Calculations on ScRhPtZn in F4̄3m with PET-MAD-S 1.6 (machine-learned potential) yield an energy of formation of -1.0 eV/atom.
Calculations on lisiguangite (CuPtBiS₃) with PET-OMat-S (machine-learned potential) yield an energy of formation of -0.4 eV/atom.